First-principles data

At the G₀W₀@r²SCAN (with r²SCAN's spin-orbit coupling added) level, BAsO3 (space group Pna2_1) shows a calculated min. direct gap (G0W0, incl. SOC) of 8.15 eV and a calculated G0W0+SOC direct–fundamental gap difference of 0.19 eV.

At the G₀W₀@r²SCAN (with r²SCAN's spin-orbit coupling added) level, Ra2HfO4 (space group Pbam) shows a calculated min. direct gap (G0W0, incl. SOC) of 4.64 eV and a calculated G0W0+SOC direct–fundamental gap difference of 0.21 eV.

At the G₀W₀@r²SCAN (with r²SCAN's spin-orbit coupling added) level, NaLaCd2Te2S2 (space group R-3m) shows a calculated min. direct gap (G0W0, incl. SOC) of 2.56 eV and a calculated G0W0+SOC direct–fundamental gap difference of 0.00 eV.

According to G₀W₀@r²SCAN (with r²SCAN's spin-orbit coupling added), thorium tellurite (space group P2_1/c) has a calculated min. direct gap (G0W0, incl. SOC) of 5.60 eV and a calculated G0W0+SOC direct–fundamental gap difference of 0.04 eV.

At the G₀W₀@r²SCAN (with r²SCAN's spin-orbit coupling added) level, pyrochlore lutetium stannate shows a calculated min. direct gap (G0W0, incl. SOC) of 5.04 eV and a calculated G0W0+SOC direct–fundamental gap difference of 0.00 eV.

According to G₀W₀@r²SCAN (with r²SCAN's spin-orbit coupling added), ScAsS4 (space group P-1) has a calculated min. direct gap (G0W0, incl. SOC) of 3.19 eV and a calculated G0W0+SOC direct–fundamental gap difference of 0.09 eV.

According to G₀W₀@r²SCAN, 2H-SiC (space group P63mc) has a calculated min. direct gap (G0W0, incl. SOC) of 5.41 eV and a calculated G0W0+SOC direct–fundamental gap difference of 1.89 eV.

According to G₀W₀@r²SCAN (with r²SCAN's spin-orbit coupling added), calcium pyrotantalate (space group Imma) has a calculated min. direct gap (G0W0, incl. SOC) of 5.57 eV and a calculated G0W0+SOC direct–fundamental gap difference of 0.24 eV.

At the G₀W₀@r²SCAN (with r²SCAN's spin-orbit coupling added) level, WONI (space group Pnma) shows a calculated min. direct gap (G0W0, incl. SOC) of 1.18 eV and a calculated G0W0+SOC direct–fundamental gap difference of 0.08 eV.

At the G₀W₀@r²SCAN (with r²SCAN's spin-orbit coupling added) level, strontium monoaluminate (space group C2) shows a calculated min. direct gap (G0W0, incl. SOC) of 7.41 eV and a calculated G0W0+SOC direct–fundamental gap difference of 0.15 eV.

According to G₀W₀@r²SCAN (with r²SCAN's spin-orbit coupling added), defect pyrochlore TlTaO3 has a calculated min. direct gap (G0W0, incl. SOC) of 2.31 eV and a calculated G0W0+SOC direct–fundamental gap difference of 0.92 eV.

At the G₀W₀@r²SCAN (with r²SCAN's spin-orbit coupling added) level, CdInSbTe (space group R3m) shows a calculated min. direct gap (G0W0, incl. SOC) of 0.57 eV and a calculated G0W0+SOC direct–fundamental gap difference of 0.00 eV.

According to G₀W₀@r²SCAN (with r²SCAN's spin-orbit coupling added), K2ReN3 (space group Cmcm) has a calculated min. direct gap (G0W0, incl. SOC) of 1.95 eV and a calculated G0W0+SOC direct–fundamental gap difference of 0.10 eV.

At the G₀W₀@r²SCAN (with r²SCAN's spin-orbit coupling added) level, LiSbSe2 (space group Fd-3m) shows a calculated min. direct gap (G0W0, incl. SOC) of 1.78 eV and a calculated G0W0+SOC direct–fundamental gap difference of 0.19 eV.

At the G₀W₀@r²SCAN level, BeAl2C2 (space group R3m) shows a calculated min. direct gap (G0W0, incl. SOC) of 2.66 eV and a calculated G0W0+SOC direct–fundamental gap difference of 0.80 eV.

At the G₀W₀@r²SCAN (with r²SCAN's spin-orbit coupling added) level, Sn2SiS4 (space group P2_1) shows a calculated min. direct gap (G0W0, incl. SOC) of 2.81 eV and a calculated G0W0+SOC direct–fundamental gap difference of 0.25 eV.